Compound, Symmetry, Method, Formation enthalpy [eV/atom]
monoclinic Cu2ZrS3, C2/m, PET-OMAD-S (machine-learned potential), -0.93